| crystal | space group | case | theory | remark | result |
|---|---|---|---|---|---|
| amorphous Ga-Zn oxide (Ga:Zn = 1:1) | - | O atom (bonded to 2 Ga and 1 Zn; 3.75 Å from the defect) at an O vacancy with one H 2.2 Å away (charge -1; as H on metal; the missing O was bonded to 1 Ga and 3 Zn; the metals nearest to the vacant site are Zn at 1.5 Å, Zn at 1.9 Å, Zn at 2.1 Å, Ga at 2.3 Å and Ga at 3.4 Å) | HSE06 on r2SCAN geometries | such values missed their lab check; a learned potential made the glass; the structure isn't a minimum in HSE06; metals trap two of the electrons | ¹⁷O NMR quadrupolar coupling parameter C_Q 5.90 MHz |
| zinc-blende ZnS | F-43m | sulfur vacancy, spin state with total moment 1 μB for defect charge +1 and 0 μB for defect charge 0 | r²SCAN | one charge is never the lowest (negative U); this method missed its lab check | (+/0) CTL above the VBM 0.77 eV; (+/0) CTL below the CBM 1.94 eV |
| fluorinated bixbyite In₂O₃(111) with 3.4 F/nm² | - | reaction In* + F* + Htfac(g) → In(tfac)* + HF(g) (tfac = trifluoroacetylacetonate) at a top In atom (originally bonded to 3 O and 3 F), simulation cell with a 1.78 nm² cross-section parallel to the surface | r2SCAN+rVV10 | not checked against measurements; a state may be metastable | reaction energy for uptake of the ligand -0.26 eV |
| (100)-oriented molybdenum with 15.2 × 10¹⁴ nitrogen atoms/cm² added to its bare surface | - | recoil ejection of MoN from the surface, outward-normal kick to the whole MoN group incl. shared ligands, 8 Mo-Mo, 3 Mo-N and 2 N-Mo bonds to the surface, Mo 1.07 Å below the highest atom, 0.79 nm² cell, 0 K | r²SCAN | - | mean d_Mo-Mo to the surface prior to the kick 3.35 angstrom; pre-kick mean Mo-N bond length to the surface 2.00 angstrom; pre-kick mean N-Mo bond length to the surface 2.15 angstrom; Mo-N bond length within the group before the kick 1.88 angstrom; total Bader charge of the group before recoil 0.49 e; Bader charge on the kicked Mo atom before the kick 1.66 e |
| hexagonal GaN | - | iridium at an interstitial site, charge +2, spin 1/2, about Cs symmetry, nucleus: Ga with 4 N at 1.95 to 1.97 Å, 3.64 Å from the atom with the most spin | r2SCAN on HSE06 geometries | this charge is never the stable one | ⁶⁹Ga quadrupole coupling constant -6.77 MHz; site spin magnetisation (Voronoi-cell integration) 0.000 electrons |
| HCOOH adsorbed on the Rh(211) surface precovered with 2.8 × 10^14 CH₂CHCH₂/cm² | - | 1.07 nm² of surface per periodic cell | rev-vdW-DF2 | this method missed its lab check on clean surfaces | chemisorption or physisorption energy (negative if bound) -0.59 eV; ΔE_ads relative to the clean surface (positive = weaker adsorption) 0.41 eV |
| zinc-blende InP | F-43m | Be on In's site next to a vacancy of P, charge 0, atom: In with 3 P at 2.60 to 2.66 Å and 1 In at 3.17 Å, 2.1 Å from the defect | HSE06 ΔSCF on r2SCAN geometries | such values missed their lab check, which had only other elements; one k-point can split like atoms by about 0.3 eV | In 3d core-level shift (CLS) referenced to the ideal bulk crystal -0.03 eV |
| monoclinic HfO2 | P21/c | W on Hf's site next to interstitial H, charge +1, spin 1, about C1 symmetry, nucleus: O with 1 H at 0.98 Å, 1 W at 2.15 Å and 2 Hf at 2.20 to 2.25 Å, 2.15 Å from the atom with the most spin | PBEsol on HSE06 geometries | - | ¹⁷O A_iso 3.45 MHz; ¹⁷O dipolar hyperfine coupling T (A∥ = a_iso + 2T) 0.93 MHz; e²qQ/h for ¹⁷O -5.37 MHz; site spin magnetisation (Voronoi-cell integration) 0.046 electrons |
| a single Al adatom on Nb(100) | - | - | r2SCAN+rVV10 | this method missed its lab check on metal adatoms | energy change on adsorbing an isolated atom on the surface (negative if bound) -4.537 eV |
| zinc-blende SiGe | F-43m | palladium at the silicon position, an ordered alloy, charge -1, spin 1/2, about C1 symmetry, nucleus: Pd with 4 Ge at 2.39 to 2.42 Å, part of the defect and with the most spin | DD-PBE0 on HSE06 geometries | not the lowest state that a search found; the ground state is unsure; sensitive to the k-mesh | site spin magnetisation (Voronoi-cell integration) 0.215 electrons |
| single W adatom on the Cu(100) surface alloy with 25 at.% Zn in the outermost layer | - | - | RPBE | the same calculation in r2SCAN+rVV10 missed its lab check on metal adatoms; the adatom is metastable, as it's lower once it enters or rearranges the surface; functionals disagree on its spin; the added element's arrangement is assumed | energy change on adsorbing an isolated atom on the surface (negative if bound) -2.895 eV |
| Al₄Sb₃As | P-43m | tin at the arsenic position, atomically ordered alloy | DD-RSH-CAM | this method missed its lab check on levels | ZPL position for electron capture by a center of charge 0 1.13 eV |
| gaseous Hf(NH2)2(NMe2)2 | - | name: diamidobis(dimethylamido)hafnium | binary-encounter-Bethe (BEB) theory on G0W0 levels//ωB97X-D3(BJ) | not checked against measurements | electron-impact total ionization cross section (TICS) at 70 eV 28.8 Å²; electron-impact total ionization cross section (TICS) at 100 eV 27.9 Å²; electron-impact total ionization cross section (TICS) at 200 eV 22.1 Å²; electron-impact total ionization cross section (TICS) at 500 eV 12.9 Å²; electron-impact total ionization cross section (TICS) at 1000 eV 7.81 Å² |
| Ir | Fm-3m | F-O pair (F off-centre on a vacant Ir site and O off-centre on a vacant Ir site), supercell with 108 lattice sites | r²SCAN | not checked against measurements; may include binding to the vacancies beside the guests; the two sharing one site, which wasn't tried, may be lower; the interaction reaches far, so further shells and periodic images may matter; only an order of magnitude, with no vibrational entropy | common logarithm of the equilibrium pair formation constant at 100 °C (pairs over the product of unbound solutes, each normalised per host atom, at infinite dilution) 20.0; common logarithm of the equilibrium pair formation constant at 400 °C (pairs over the product of unbound solutes, each normalised per host atom, at infinite dilution) 11.1 |
| the product complex of the gas-phase ligand exchange W(CH3)Cl4 + Al(CH3)3 → W(CH3)2Cl3 + Al(CH3)2Cl | - | doublet | r2SCAN-D4//ωB97X-D3(BJ) | not checked against measurements; strong spin-orbit coupling is left out | enthalpy relative to the separated reactants at 298 K -119.9 kJ/mol |
| reaction CN* → C* + N* on Al/Co-terminated CoAl(110) precovered with 4.4 N per nm² | - | 0.91 nm² of surface per periodic cell | harmonic transition-state theory on optB88-vdW//rev-vdW-DF2 | the same calculation in rev-vdW-DF2 missed its lab check on clean surfaces' barriers; the surface itself rearranges | log10 of the forward rate constant in s⁻¹ at 200 °C -7.5; log10 of the forward rate constant in s⁻¹ at 300 °C -3.9; log10 of the forward rate constant in s⁻¹ at 400 °C -1.4 |
| gaseous AsH2Ph | - | name: phenylarsine | binary-encounter-Bethe (BEB) theory on G0W0 levels//ωB97X-D3(BJ) | not checked against measurements | kiz (Maxwellian, Te = 2 eV) 7e-16 m³/s; kiz (Maxwellian, Te = 3 eV) 5.1e-15 m³/s; kiz (Maxwellian, Te = 5 eV) 3e-14 m³/s; kiz (Maxwellian, Te = 10 eV) 1.4e-13 m³/s |
| low-cristobalite SiO₂(101) (single-silanol coverage: 4.9 nm⁻²) | - | band of the bend of OH bonded to Si (mixed with the motion of the slab's own bonds; the lower in wavenumber of 2 such; one mode per cell) at the reacting site after the step Ru(chd)(CO)3 → Ru(chd)(CO)2* + CO (chd = 1,3-cyclohexadiene), cell covering 1.6 square nanometres | r2SCAN+rVV10 | such values missed their lab check in r2SCAN+rVV10; the product may have lower forms | harm. freq. 861 cm⁻¹ |
| gas-phase dissociative ionization e⁻ + SiF3(iPr-amd) → SiF3 + iPr-amd⁺ (rearranged) + 2 e⁻ | - | iPr-amd: N,N'-diisopropylacetamidinato | r2SCAN-D4//ωB97X-D3(BJ) | not checked against measurements | 0 K thermochemical threshold energy 10.16 eV |
| MgZn₃Se₄ | P-43m | sodium at an interstitial site, atomically ordered alloy | DD-RSH-CAM | a lower state may be missing; this method missed its lab check | upper limit of the stable charge-state range 1 e; lower end of the stable charge-state range 0.00 e |
| (111) SrF₂ surface | - | reaction SrBr* + F* + SiBr4(g) → SrBr2* + SiFBr3(g) at a top Sr atom (originally bonded to 7 F), simulation cell with a 1.29 nm² cross-section parallel to the surface | r2SCAN+rVV10 | not checked against measurements; a state may be metastable | reaction energy for uptake of the ligand -0.71 eV |
| cubic Sc₂O₃ | - | zirconium at the scandium position, at the Sc site with 6 O neighbors (average distance 2.12 Å), spin moment 1 μB in the 0 charge state and 0 μB in the -1 charge state | HSE | one charge is never the lowest (negative U); such energies were too low in their lab check | E_opt (vertical), electron photoionization to the conduction band from charge -1 1.57 eV; vertical PL energy, valence band hole captured by the defect at q = -1 4.14 eV |
| free-standing (-111) slab of monoclinic (P21/c) ZrO₂ with 6 cation layers | - | with 2 H2O taken up on each face, doped with 1 Si for Zr per 44 Å² cell, dopants in the outermost cation layer | LDA on r2SCAN+rVV10 geometries | not checked against measurements; includes a lasting rearrangement of the host; sensitive to the arrangement of H | change in the vacuum level difference across the slab relative to the undoped slab (surface closer to the dopants minus surface farther away) 0.69 eV |
| α-Al₂O₃ | - | pair made of carbon at the aluminum position and gallium at the aluminum position, charge +2, spin 1/2, about C1 symmetry, nucleus: Al with 6 O at 1.83 to 1.97 Å, 1.86 Å from the atom with the most spin | HSE | the isotropic part lacks core polarization | smallest-magnitude principal value of the ²⁷Al hyperfine tensor -24.4 MHz; intermediate-magnitude principal component of A(²⁷Al) -27.6 MHz; aluminum-27 A-tensor principal value with the largest magnitude -28.4 MHz |
| Si₂CN₄ | Aea2 | chromium at the carbon position | DD-RSH-CAM | this method missed its lab check | upper limit of the stable charge-state range 2 e |
| gas-phase dissociative electron attachment e⁻ + SiCl3(hmds) → SiCl2(hmds) + Cl⁻ | - | hmds: bis(trimethylsilyl)amido | ωB97M-V//ωB97X-D3(BJ) | not checked against measurements | 0 K thermochemical threshold energy 1.17 eV |
| silicon nitride wet-etch step in which H2O cleaves the Si-N bond of the model cluster SiF₃-NHSiH₃ in aqueous solution | - | 1 extra explicit H2O, pure water with no added etchant, stepwise via adduct | ωB97M-V/SMD//B3LYP-D4 | this method missed its lab check | ΔEel(separated reactants → reactant complex) -17.6 kJ/mol; electronic energy of the first transition state (Si-O bond formation) relative to the separated reactants -17.5 kJ/mol; ΔEel (separated reactants → INT1 adduct) -38.2 kJ/mol; electronic energy ΔE of the second TS (transfer of 2 H) measured from the separated reactants -2.8 kJ/mol; electronic energy of the second intermediate (adduct) relative to the isolated reactants -73.9 kJ/mol; electronic energy of the post-reactive complex measured from the reactants at infinite separation -102.2 kJ/mol |
| a free-standing (0001) film of 7 cation layers cut from wurtzite (P63mc) ZnO | - | 2×2 cell, with 2 × (OH⁻ added on the positive face and H⁺ added on the negative face), doped with 1 Be for Zn per 36 Å² cell, dopants in the outermost cation layer at the polarization's positive face | r2SCAN+rVV10 | not checked against measurements | mean bond-vector displacement upon doping in cation plane 1, counted from the positive polarization face 0.42 angstrom; mean bond-vector displacement upon doping in cation plane 2, counted from the positive polarization face 0.12 angstrom; mean bond-vector displacement upon doping in cation plane 3, counted from the positive polarization face 0.03 angstrom; mean bond-vector displacement upon doping in cation plane 4, counted from the positive polarization face 0.01 angstrom; mean bond-vector displacement upon doping in cation plane 5, counted from the positive polarization face 0.00 angstrom; mean bond-vector displacement upon doping in cation plane 6, counted from the positive polarization face 0.00 angstrom |
| the reactant complex of the gas-phase protolysis Hf(CH3O)(NH2)3 + NH3 → Hf(NH2)4 + CH3OH | - | singlet | ωB97M-V//ωB97X-D3(BJ) | not checked against measurements | enthalpy relative to the separated reactants at 298 K -54.7 kJ/mol |
| CuZn | Pm-3m | stretched along [111], otherwise unconstrained | RPBE | - | tensile stress (true) at 1% extension 1.91 GPa; tensile stress (true) at 2.5% extension 4.24 GPa |
| the reaction RuCp2* → Ru(cyclo[CCHCHCHCH])(Cp)* + H* on Al/Ru-terminated RuAl(110) | - | - | rev-vdW-DF2 | this method puts whole depositions too far uphill; an adsorbate's ring lies on the surface, and has nearly left its metal | ΔE of reaction with adsorbates at infinite separation -2.00 eV |
| initially bare ZrN(100), after adsorbing 9.5 Br per nm² | - | 0.84 nm² cell | rev-vdW-DF2//r2SCAN+rVV10 | - | work function 5.58 eV; modification-induced work function change, ΔΦ 2.86 eV |